First-principles data

a-InGaZnO (In:Ga:Zn = 2:1:1), O atom (bonded to 1 In, 1 Ga and 2 Zn; 2.40 Å from the defect) at an O vacancy holding one H (charge -1; as H on metal; the missing O was bonded to 1 Ga and 2 Zn; nearest metals Zn at 1.6 Å, Ga at 1.6 Å, Zn at 2.6 Å, Zn at 2.7 Å and Zn at 3.4 Å); HSE06 on r2SCAN geometries (remark: such values missed their lab check; a learned potential made the glass; it may ionize in a larger cell; metals trap two of the electrons, and in HSE06 such forms are almost never as stable as charge +1); ¹⁷O quadrupolar coupling constant C_Q -2.86 MHz
amorphous In-Ga oxide (In:Ga = 3:1), O atom (bonded to 3 In; 2.73 Å from the defect) at an O vacancy holding one H (charge -1; as H on metal; the missing O was bonded to 3 In and 1 Ga; nearest metals Ga at 1.7 Å, In at 1.9 Å, In at 2.4 Å, In at 2.5 Å and In at 3.6 Å); r²SCAN (remark: such values missed their lab check; a learned potential made the glass; it may ionize in a larger cell; metals trap two of the electrons, and in HSE06 such forms are almost never as stable as charge +1); ¹⁷O quadrupolar coupling constant C_Q 4.03 MHz; η (EFG) 0.63
amorphous In-Ga-O with In:Ga = 1:5, O atom (bonded to 1 In and 2 Ga; 3.29 Å from the defect) at an O vacancy (charge +2; the missing O was bonded to 1 In and 2 Ga; nearest metals Ga at 2.1 Å, Ga at 2.3 Å, In at 2.4 Å, Ga at 3.1 Å and Ga at 3.2 Å); HSE06 on r2SCAN geometries (remark: such values missed their lab check; a learned potential made the glass; includes a lasting rearrangement of the glass); ¹⁷O quadrupolar coupling constant C_Q 5.39 MHz
amorphous Ga-Zn-O with Ga:Zn = 1:1, O atom (bonded to 2 Ga and 1 Zn; 3.42 Å from the defect) at an O vacancy holding one H (charge +1; as H on metal; the missing O was bonded to 2 Ga and 1 Zn; nearest metals Ga at 1.5 Å, Ga at 2.1 Å, Zn at 2.3 Å, Ga at 3.3 Å and Ga at 3.4 Å); HSE06 on r2SCAN geometries (remark: such values missed their lab check; a learned potential made the glass); ¹⁷O quadrupolar coupling constant C_Q 5.39 MHz
a-InGaZnO (In:Ga:Zn = 10:1:1), O atom (bonded to 2 In, 1 Ga and 1 Zn; 3.03 Å from the defect) at an O vacancy (charge 0; the missing O was bonded to 3 In and 1 Ga; nearest metals Ga at 1.7 Å, In at 1.9 Å, In at 2.4 Å, In at 2.9 Å and In at 3.5 Å); r²SCAN (remark: such values missed their lab check; a learned potential made the glass); ¹⁷O quadrupolar coupling constant C_Q 3.13 MHz; η (EFG) 0.74
amorphous In-Ga-Zn oxide (In:Ga:Zn = 1:3:2), O atom (bonded to 2 Ga and 1 Zn; 3.46 Å from the defect) at interstitial H (charge +1; as a hydroxyl; nearest metals Zn at 2.5 Å, Zn at 2.5 Å, In at 2.6 Å, In at 2.7 Å and In at 2.8 Å); r²SCAN (remark: such values missed their lab check; a learned potential made the glass); ¹⁷O quadrupolar coupling constant C_Q 6.15 MHz; η (EFG) 0.44
a-InGaZnO (In:Ga:Zn = 2:1:3), O atom (bonded to 2 In and 2 Zn at 2.00 to 2.26 Å), defect-free, melt-quenched sample 4; LAK on r2SCAN geometries (remark: such values missed their lab check; a learned potential made the glass); ¹⁷O quadrupolar coupling constant C_Q 2.21 MHz
amorphous In-Zn oxide (In:Zn = 1:1), O atom (bonded to 2 In and 2 Zn; 3.68 Å from the defect) at an O vacancy holding two H (charge 0; as two H on metals; the missing O was bonded to 3 In; nearest metals In at 1.9 Å, In at 2.3 Å, In at 2.4 Å, Zn at 3.2 Å and Zn at 3.3 Å); LAK on r2SCAN geometries (remark: such values missed their lab check; a learned potential made the glass; includes a lasting rearrangement of the glass); ¹⁷O quadrupolar coupling constant C_Q -1.20 MHz
amorphous In-Ga-Zn oxide (In:Ga:Zn = 3:1:1), O atom (bonded to 2 In and 1 Zn; 3.52 Å from the defect) at an O vacancy with one H 3.9 Å away (charge -1; as H on metal; the missing O was bonded to 2 In and 1 Zn; the metals nearest to the vacant site are Ga at 1.1 Å, Zn at 1.8 Å, Zn at 2.0 Å, In at 3.3 Å and Zn at 3.4 Å); HSE06 on r2SCAN geometries (remark: such values missed their lab check; a learned potential made the glass; it may ionize in a larger cell; metals trap two of the electrons, and in HSE06 such forms are almost never as stable as charge +1); ¹⁷O quadrupolar coupling constant C_Q 4.63 MHz
amorphous Ga2O3 (a-Ga2O3), O atom (bonded to 3 Ga; 3.69 Å from the defect) at an O vacancy (charge +2; the missing O was bonded to 2 Ga; nearest metals Ga at 2.5 Å, Ga at 2.9 Å, Ga at 3.2 Å, Ga at 3.4 Å and Ga at 3.6 Å); r²SCAN (remark: such values missed their lab check; a learned potential made the glass; includes a lasting rearrangement of the glass); ¹⁷O quadrupolar coupling constant C_Q 4.26 MHz; η (EFG) 0.31
amorphous Ga-Zn-O with Ga:Zn = 1:2, O atom (bonded to 4 Zn at 1.91 to 1.99 Å), defect-free, melt-quenched sample 3; LAK on r2SCAN geometries (remark: such values missed their lab check; a learned potential made the glass); ¹⁷O quadrupolar coupling constant C_Q 1.60 MHz
amorphous In-Zn-O with In:Zn = 1:5, O atom (bonded to 4 Zn; 2.60 Å from the defect) at interstitial H (charge -1; as H on metal; nearest metals Zn at 1.7 Å, In at 1.9 Å, Zn at 2.7 Å, Zn at 2.8 Å and Zn at 3.0 Å); LAK on r2SCAN geometries (remark: such values missed their lab check; a learned potential made the glass; usually not the lowest form at this charge; includes a lasting rearrangement of the glass); ¹⁷O quadrupolar coupling constant C_Q -2.65 MHz
a-InGaZnO (In:Ga:Zn = 1:4:1), O atom (bonded to 3 Ga at 1.83 to 2.26 Å), defect-free, melt-quenched sample 8; r2SCAN with semicore states (remark: such values missed their lab check; a learned potential made the glass); ¹⁷O quadrupolar coupling constant C_Q 6.72 MHz
amorphous In2O3 (a-In2O3), O atom (bonded to 4 In; 3.76 Å from the defect) at interstitial H (charge +1; as a hydroxyl; nearest metals In at 2.6 Å, In at 2.6 Å, In at 2.6 Å, In at 2.7 Å and In at 2.8 Å); HSE06 on r2SCAN geometries (remark: such values missed their lab check; a learned potential made the glass); ¹⁷O quadrupolar coupling constant C_Q 5.47 MHz
amorphous In-Zn-O with In:Zn = 5:1, O atom (bonded to 3 In and 1 Zn at 2.04 to 2.39 Å), defect-free, melt-quenched sample 3; LAK on r2SCAN geometries (remark: such values missed their lab check; a learned potential made the glass); ¹⁷O quadrupolar coupling constant C_Q 3.48 MHz
a-InGaZnO (In:Ga:Zn = 1:1:4), O atom (bonded to 1 In and 3 Zn at 1.96 to 2.09 Å), defect-free, melt-quenched sample 6; LAK on r2SCAN geometries (remark: such values missed their lab check; a learned potential made the glass); ¹⁷O quadrupolar coupling constant C_Q -2.68 MHz
amorphous InGaZnO4, O atom (neighbours Ga at 1.85 Å (which has 4 O), Ga at 1.98 Å (5 O), In at 2.25 Å (5 O); 2.39 Å from the defect) at an O vacancy (charge +2; the missing O was bonded to 2 Ga and 1 Zn; nearest metals Zn at 2.1 Å, Ga at 2.4 Å, Zn at 2.9 Å, Ga at 2.9 Å and In at 3.1 Å); LAK on r2SCAN geometries (remark: such values missed their lab check; a learned potential made the glass); ¹⁷O quadrupolar coupling constant C_Q -3.56 MHz; η (EFG) 0.69
amorphous In-Zn-O with In:Zn = 1:3, O atom (bonded to 2 In and 2 Zn; 2.78 Å from the defect) at an O vacancy holding one H (charge -1; as H on metal; the missing O was bonded to 1 In and 3 Zn; nearest metals Zn at 1.3 Å, In at 2.0 Å, Zn at 2.1 Å, Zn at 2.3 Å and Zn at 3.1 Å); LAK on r2SCAN geometries (remark: such values missed their lab check; a learned potential made the glass; it may ionize in a larger cell; metals trap two of the electrons, and in HSE06 such forms are almost never as stable as charge +1); ¹⁷O quadrupolar coupling constant C_Q 1.62 MHz
amorphous In-Zn-O with In:Zn = 1:2, O atom (bonded to 1 In and 2 Zn; 2.87 Å from the defect) at an O vacancy holding one H (charge -1; as H on metal; the missing O was bonded to 2 In and 2 Zn; nearest metals In at 1.9 Å, Zn at 2.1 Å, Zn at 2.1 Å, In at 2.2 Å and Zn at 3.5 Å); LAK on r2SCAN geometries (remark: such values missed their lab check; a learned potential made the glass; it may ionize in a larger cell; metals trap two of the electrons, and in HSE06 such forms are almost never as stable as charge +1); ¹⁷O quadrupolar coupling constant C_Q 4.21 MHz
a-InGaZnO (In:Ga:Zn = 1:2:1), O atom (bonded to 2 Ga and 1 Zn; 2.66 Å from the defect) at an O vacancy holding two H (charge +2; as one H on metal and a hydroxyl; the missing O was bonded to 2 In, 1 Ga and 1 Zn; nearest metals Zn at 2.0 Å, In at 2.2 Å, In at 2.3 Å, Ga at 2.5 Å and In at 3.4 Å); LAK on r2SCAN geometries (remark: such values missed their lab check; a learned potential made the glass); ¹⁷O quadrupolar coupling constant C_Q 4.27 MHz
amorphous In-Ga-Zn oxide (In:Ga:Zn = 1:1:2), O atom (bonded to 1 In, 1 Ga and 2 Zn; 2.87 Å from the defect) at an O vacancy (charge 0; the missing O was bonded to 2 In and 2 Zn; nearest metals Zn at 1.6 Å, In at 1.9 Å, In at 2.4 Å, Zn at 2.6 Å and Ga at 3.3 Å); HSE06 on r2SCAN geometries (remark: such values missed their lab check; a learned potential made the glass); ¹⁷O quadrupolar coupling constant C_Q -1.92 MHz
amorphous In-Zn oxide (In:Zn = 2:1), O atom (bonded to 3 In and 1 Zn at 1.90 to 2.40 Å), defect-free, quenched sample 7; r2SCAN with semicore states (remark: such values missed their lab check; a learned potential made the glass); ¹⁷O quadrupolar coupling constant C_Q 0.82 MHz
amorphous Ga-Zn-O with Ga:Zn = 5:1, O atom (bonded to 3 Ga and 1 Zn; 2.55 Å from the defect) at an O vacancy with one H 2.9 Å away (charge -1; as H on metal; the missing O was bonded to 3 Ga; the metals nearest to the vacant site are Ga at 1.5 Å, Ga at 1.6 Å, Ga at 2.1 Å, Ga at 3.1 Å and Ga at 3.5 Å); r²SCAN (remark: such values missed their lab check; a learned potential made the glass; metals trap two of the electrons); ¹⁷O quadrupolar coupling constant C_Q 2.25 MHz; η (EFG) 0.51
a-InGaZnO (In:Ga:Zn = 3:2:1), O atom (bonded to 1 In and 2 Ga; 2.79 Å from the defect) at interstitial H (charge -1; as H on metal; nearest metals Ga at 1.6 Å, Zn at 1.8 Å, Ga at 2.9 Å, Ga at 3.2 Å and In at 3.4 Å); LAK on r2SCAN geometries (remark: such values missed their lab check; a learned potential made the glass; usually not the lowest form at this charge); ¹⁷O quadrupolar coupling constant C_Q 5.96 MHz